HfTiTc intermetallic (I4mm, No. 107) / DFT-PBEsol / formation energy: -0.31 eV per atom
scandium vanadium silicide Sc2V3Si4 (P4_12_12, No. 92) / DFT (r2SCAN) / formation energy: -0.78 eV per atom
Li2PtSn intermetallic (P4_2/mmc, No. 131) / DFT (r2SCAN) / formation energy: -0.66 eV per atom
Ga4SeS3 (R3m, No. 160) / r²SCAN+rVV10 / formation energy: -0.74 eV per atom
KI5O12 (C2, No. 5) / DFT (r2SCAN) / formation energy: -0.42 eV per atom
lutetium hafnium cobalt telluride LuHf5CoTe2 (Amm2, No. 38) / r²SCAN+rVV10 / formation energy: -0.55 eV per atom
calcium rhodium oxide CaRh2O4 (P2/m, No. 10) / DFT (r2SCAN) / formation energy: -1.58 eV per atom
Th3P4-type La3S4 / DFT (r2SCAN) / formation energy: -2.47 eV per atom [experiment: formation enthalpy = -401 kcal/mol (298 K)]
thallium lanthanum cadmium selenide TlLaCd2Se4 (R-3m, No. 166) / r²SCAN+rVV10 / formation energy: -1.14 eV per atom
sodium strontium tin sulfide Na2SrSnS4 (I-42m, No. 121) / r²SCAN+rVV10 / formation energy: -1.35 eV per atom
strontium palladium phosphide SrPd2P2 (I4/mmm, No. 139) / DFT (r2SCAN) / formation energy: -0.91 eV per atom
CsAgBrCl (P4/nmm, No. 129) / r²SCAN+rVV10 / formation energy: -1.39 eV per atom
ScAgGe (P63mc) / BEEF-vdW / formation energy: -0.43 eV per atom
ZnC2H6 (Pnnm, No. 58) / r²SCAN+rVV10 / formation energy: -0.05 eV per atom
barium tantalum oxide BaTaO3 (Pm-3m, No. 221) / r²SCAN+rVV10 / formation energy: -3.22 eV per atom
Sc2MoO6 (P-31m) / r²SCAN+rVV10 / formation energy: -3.01 eV per atom
Zr10Sb6I (P-31m, No. 162) / r²SCAN+rVV10 / formation energy: -0.77 eV per atom
thorium telluride ThTe (Fm-3m, No. 225) / r²SCAN+rVV10 / formation energy: -1.18 eV per atom
Cs6PdAu4H18 (I-42m) / r²SCAN+rVV10 / formation energy: -0.27 eV per atom
rubidium silver sulfide RbAg7S4 (P4/n, No. 85) / DFT (r2SCAN) / formation energy: -0.32 eV per atom
BaTlPbBi intermetallic (Pmmm, No. 47) / r²SCAN+rVV10 / formation energy: -0.54 eV per atom
cesium copper fluoride CsCuF4 (C2/c, No. 15) / r²SCAN+rVV10 / formation energy: -2.23 eV per atom
ThNF (R-3m, No. 166) / DFT (r2SCAN) / formation energy: -3.13 eV per atom
cesium lithium thallium fluoride Cs2LiTlF6 (Fm-3m, No. 225) / DFT (r2SCAN) / formation energy: -2.68 eV per atom